Simulation summary

Task: estimate the r2SCAN+rVV10 result for the (112) facet of BaSnAs2 (No. 122) (remark: may be polar).
Answer: surface energy σ 0.67 J m⁻²

Q: What does r2SCAN give for the (011) facet of ZnVO3 (No. 2) (remark: perhaps lowered by a distortion)?
A: The surface energy σ is 0.80 J m⁻².

Task: estimate the r2SCAN+rVV10 result for the (10-10) surface of Cd3ZnTe4 (P3m1).
Answer: surface energy σ 0.32 J m⁻²

Task: estimate the r2SCAN+rVV10 result for the (113) surface of LiAlS2 (P-4m2).
Answer: surface energy σ 0.81 J m⁻²

Task: estimate the r2SCAN result for the (10-14) surface of Al3RuO6 (R-3).
Answer: surface energy σ 1.79 J m⁻²

Task: estimate the r2SCAN result for the (01-12) surface of Ti2FeCo3GaGe (P3m1).
Answer: surface energy σ 1.97 J m⁻²

Task: estimate the r2SCAN result for the (0001) surface of Ti3V2Si3 (P63/mcm).
Answer: surface energy σ 2.34 J m⁻²

Task: estimate the r2SCAN+rVV10 result for the (1-12) facet of Zr6VBr11 (No. 2).
Answer: surface energy σ 0.20 J m⁻²

Q: What does r2SCAN+rVV10 give for the (012) surface of Pd2(SeO3)(TeO3) (Pm) (remark: may be polar)?
A: The surface energy σ is 0.80 J m⁻².

Task: estimate the r2SCAN result for the (21-30) surface of YFe3Si2 (P6/mmm).
Answer: surface energy σ 2.15 J m⁻²

Q: What does r2SCAN+rVV10 give for the (100) facet of La32NTe23 (No. 82)?
A: The surface energy σ is 0.89 J m⁻².

Task: estimate the r2SCAN result for the (121) facet of Pt4Ge (No. 87).
Answer: surface energy σ 1.02 J m⁻²